rock-salt SrO [Fm-3m] by rSCAN → hole effective mass (harmonic mean over directions) 0.882 m_0
rhombohedral MgCN₂ [R-3m, #166] by DFT-HSE06 → computed energy band gap 5.13 eV
monoclinic VCoSiGe [P2₁/m, #11], (2+2) SL by DFT (LDA) (remark: doubtful: it includes the strain energy of another functional's geometry) → formation enthalpy -0.38 eV per atom
orthorhombic CrFeIr₆ [Pmma, #51], (2+2) SL by r2SCAN+SOC (remark: not the ground state) → DOS within ~0.4 eV of EF 0.782 states/eV per atom, largest local spin magnetic moment μ_spin 3.177 μ_B, largest single-atom μ_orb (magnitude) 0.082 μ_B
cubic Ti₃Sn [Pm-3n, #223] by DFT-r2SCAN → lattice parameter a 5.227 Å, mass density 6.099 g/cc, average nearest-neighbor distance 2.691 Å, mean nearest-neighbour (NN) distance of tin for a coordination number of 12 2.922 Å [observed: Ti3Sn (P63/mmc): density = 6 g/cm³]
cubic Zr₄C [Pm-3m, #221] by PET-OMAD-S (machine-learned potential) → volume per atom 19.1 A^3/atom
rhombohedral Ta₂Cr₃Co [R-3m, #166] by AM05 → computed energy band gap 0.00 eV
tetragonal Zr₂Sc₂Co₃Ga [P4mm, #99], (2+2) SL by SOGGA11 → volume per atom 17.3 A^3/atom
monoclinic Sr₂AlInSn₃ [Cm, #8], (1+1) SL by rMS-RPBEl → DOS within ~0.4 eV of EF 0.399 states/eV per atom
hexagonal ZnCrN₂ [P6₃mc, #186] by PBEsol+DMFT → maximum long-time d-shell magnetic moment in the paramagnetic phase 0.105 μ_B, maximum short-time (τ = 0) d-shell moment 1.836 μ_B
Ba2CoGe [R3m] by DFT-HSE06 → DOS within ~0.4 eV of EF 0.891 states/eV per atom
orthorhombic ZnGa₂Se₂S₂ [Cmm2, #35], (1+1) SL by DFT-HSE06 → formation enthalpy -0.79 eV per atom